{"formula": "vanadium tin sulfide VSnS4", "case": "two-dimensional structure", "xc": "vdW-DF-cx", "remark": "doubtful: it includes the strain energy of another functional's geometry", "formation energy [eV per atom]": -0.7}